gas-phase dissociation Ga(SiMe3)Cl2⁺ → Ga(SiMe3)Cl⁺ (rearranged) + Cl by ωB97M-V//ωB97X-D3(BJ) (remark: not checked against measurements) → D(0 K) 0.78 eV
polar orthorhombic (Pca21) Hf0.5Zr0.5O2 with Ca on 3.12% of the cation sites and compensating vacancies on 1.56% of the O sites, (001) epitaxial film, biaxial strain of +1%, alloy modelled by one Zr16Hf15CaO63 SQS, spatially uniform switching by oxygen transit through the metal planes, via Pbcm by r²SCAN+rVV10 (remark: this method missed its lab check; real films switch at far lower fields) → intrinsic switching field from the maximum slope of the energy path, forward 16.5 MV/cm, Ec (intrinsic, max. path slope, backward) 16.4 MV/cm
bilayer 3R-WSe2 with stacking sequence AbA-BcB from bottom to top, +1% equibiaxial strain, bottom-up stacking notation, uppercase anions by LDA (remark: not checked against measurements) → E_VBM − E_vac (top side) -5.179 eV, CB edge position vs. top vacuum level -3.935 eV
O on N's site in a stack of monoclinic HfO2(010) between TiN(001) electrodes with 3.7 more O per nm², in the electrode, 4.2 Å from interface 1, coordinated by 6 Ti, 9.4×10¹³ cm⁻² by r²SCAN (remark: one site in one model; only its sign was checked against measurements) → electron barrier shift (positive for an increase in effective work function) 0.03 eV
F_O in low-density a-InGaZnO4 (4.75 g/cm³), O site, bond lengths before defect formation: 1.83 Å to Ga, 2.00 Å to Zn, 2.06 Å to In, εF at CBM, vs. ½F2 and ½O2 by r²SCAN (remark: a learned potential made the glass; not checked against measurements; one site in one model) → defect formation energy E^f[X^q] for q = +1 -0.44 eV
polar orthorhombic (Pca21) Hf0.5Zr0.5O2 with Sc on 6.25% of the cation sites and compensating vacancies on 1.56% of the O sites, film constrained in plane to the (001) net of the polar phase, biaxially strained by -3%, own lowest-energy orientation, alloy modeled by one Hf15Zr15Sc2O63 SQS by r²SCAN+rVV10 → V/N_cation 32.95 Å^3, average biaxial film stress σf (compressive negative) -5.5 GPa
amorphous MoO3 with 4.1 OH per nm² (a model of molybdenum's native oxide), reaction [C4H9O3P]H* + MoO2Cl2 → [C4H9O3P]MoO2Cl* + HCl at a full inhibitor layer of butylphosphonic acid (bound by BuPO3H2 + OH* → PC4H10O3* + H2O; 3.4 per nm²), 1.46 nm² cell, gas at 10 Pa by transition-state theory on ωB97M-V//r²SCAN+rVV10 (remark: not checked against measurements; a chelated product may be lower; from a constrained structure, not a true saddle; one patch of a glass that a learned potential made; with estimated vibrations) → log10 of the backward rate constant (s⁻¹) at 400 °C 11.7
4H-SiC (space group P63mc), interstitial Si, net spin 1 μB at charge +1 and 0 μB at charge 0 by HISS + one-dimensional multiphonon theory with HSE06 coupling (remark: a lower state was found; one charge is never the lowest (negative U); from an extrapolated curve; other routes probably dominate; such values missed their lab check badly, and real capture can be far faster) → direct MPE hole capture cross section at 300 K (initial charge 0) 1.4e-24 cm²
a-Si2N2O (NH2: 1.7 nm⁻², OH: 3.4 nm⁻², NH: 3.4 nm⁻²), Ge2H6 adsorbed, supercell area of 1.18 nm² by ωB97M-V//r²SCAN+rVV10 (remark: not checked against measurements; one patch of a glass that a learned potential made; the slab has a lower form) → energy change on adsorption of the intact molecule (negative if bound) -0.55 eV
a-InGaO (In:Ga = 3:1), In atom (bonded to 6 O; 3.01 Å from the defect) at interstitial H (charge +1; as a hydroxyl; nearest metals In at 2.7 Å, In at 2.8 Å, In at 2.8 Å, In at 3.0 Å and In at 3.0 Å) by r²SCAN (remark: not checked against measurements; a learned potential made the glass; includes a lasting rearrangement of the glass; without the cell's charged background, about 0.2 eV higher per unit of positive charge; with the core hole its sign may differ) → initial-state ΔBE(In 1s) vs. the In mean in the defect-free film -0.18 eV, initial-state indium 1s core-electron binding energy minus that of the same atom without the defect 0.23 eV
scission of SiHF3* into SiHF2* and F* on the (011) face of PtSi terminated by Si (axes b < a < c) by harmonic transition-state theory on RPBE//rev-vdW-DF2 → log10 of the site-normalized backward rate constant in s⁻¹ at unit coverages, 300 °C -5.2, log10 of the probability of reaction per surface impingement from the gas at 300 °C -14.1
gaseous HfEtCl, name: chloro(ethyl)hafnium by ωB97M-V//ωB97X-D3(BJ) (remark: not checked against measurements; the spin-orbit correction may lower a closed shell slightly too much) → vertical ionization potential 7.24 eV, AIE (cation rearranges) 6.66 eV, vertical EA 0.59 eV, EA_ad 0.72 eV
polar orthorhombic (Pca21) ZrO2 with Sm on 6.25% of the cation sites and compensating vacancies on 1.56% of the O sites, zero external stress, random alloy modelled by one Zr30Sm2O63 SQS by r²SCAN+rVV10 → mass density 6.102 g/cm3, effective polar phonon frequency ω_eff 295 cm-1
monoclinic (P21/c) HfO2 with Y on 12.5% of the cation sites and compensating vacancies on 3.12% of the O sites, with the dopants filling adjacent cation planes in turn, normal to the polar phase's a axis, Hf28Y4O62 supercell, zero stress by r²SCAN+rVV10 (remark: not checked against measurements) → mean optical dielectric constant 4.45
loss of O⁺ from gas-phase POBr2⁺ leaving neutral PBr2 by ωB97M-V//ωB97X-D3(BJ) (remark: not checked against measurements) → D(0 K) 9.99 eV
gaseous GaEtCl, name: chloro(ethyl)gallium by ωB97X-D3(BJ) → zero-point vibrational energy 1.791 eV
the gas-phase ion-pair formation e⁻ + Sb(OEt)2 → Sb(OEt)⁻ + OEt⁺ (rearranged) + e⁻ by CCSD(T)//ωB97X-D3(BJ) (remark: not checked against measurements) → thermochemical threshold at 0 K 8.06 eV
surface reaction BH2OC(CH3)(CHC(CH3)(O))_ads → acac_ads + BH2_ads on Cu(111), acac: acetylacetonate by RPBE//rev-vdW-DF2 → ETS relative to the gas-phase reactant 2.26 eV
amorphous In-Zn oxide (In:Zn = 1:3), In atom (bonded to 5 O at 2.12 to 2.29 Å), defect-free, quenched sample 2 by HSE06 on r²SCAN geometries (remark: such values missed their lab check, which had only other elements; a learned potential made the glass) → nuclear quadrupole interaction constant C_Q(¹¹⁵In) 285 MHz
2H-molybdenum(IV) sulfide (space group P63/mmc, No. 194), platinum at the molybdenum position (Pt_Mo) by r²SCAN+rVV10 (remark: the spin is unsure) → number of unpaired spins in charge state +1 1, number of unpaired spins in charge state -1 1, number of unpaired spins in charge state -2 0.0, on-site magnetic moment of Pt in the +1 charge state, integrated over the PAW sphere 0.06 μB, on-site magnetic moment of Pt in the -1 charge state, integrated over the PAW sphere 0.07 μB
amorphous In-Ga-Zn oxide (In:Ga:Zn = 1:3:2), O atom (bonded to 2 Ga and 2 Zn at 1.95 to 2.06 Å), defect-free, quenched sample 3 by HSE06 on r²SCAN geometries (remark: such values missed their lab check; a learned potential made the glass; the sign means little, as η is near 1) → ¹⁷O QCC (C_Q) 1.64 MHz
gaseous Cu(NHMe), name: (methylamido)copper by binary-encounter-Bethe (BEB) theory on Hartree-Fock orbitals with an ωB97M-V threshold (remark: not checked against measurements; Hartree-Fock's electronic state may differ from DFT's) → Maxwellian-averaged ionization rate coefficient at an electron temperature of 2 eV 5.4e-16 m³/s, Maxwellian-averaged ionization rate coefficient at an electron temperature of 3 eV 2.9e-15 m³/s, Maxwellian-averaged ionization rate coefficient at an electron temperature of 5 eV 1.4e-14 m³/s, Maxwellian-averaged ionization rate coefficient at an electron temperature of 10 eV 6.2e-14 m³/s
clean α-Al2O3(0001) surface, F atom (bonded to C; one of 7 alike) of intact adsorbed octafluorocyclobutane, at a coverage of 0.73/nm² by HSE06 ΔSCF on r²SCAN+rVV10 geometries (remark: its lab check passed, but had no case like this; less sure, as electrons probably drifted into a level that the hole pulls down) → F 1s core ionization energy (relative to the vacuum level of the surface with no adsorbate, calibrated using one experimental peak) 694.72 eV
the (021) twin boundary in monoclinic HfO2 by r²SCAN (remark: not checked against measurements) → work of decohesion to relaxed, pristine free surfaces 3.03 J/m2, bulk W_sep on the GB planes 4.30 J/m2